Computed values

We ran r²SCAN on Mg5N3Br (P-6m2, No. 187) and found that its calculated band gap is 1.59 eV.

We ran r²SCAN on Ti3Co2Ni4Sn3 (P-3m1, No. 164) and found that its calculated band gap is 0.00 eV.

We ran HSE on Na3Sr2TaO6 (C2/m) and found that its calculated band gap is 5.25 eV.

We ran r2SCAN+U on Na2MnScO3F (P63mc) and found that its calculated band gap is 2.45 eV.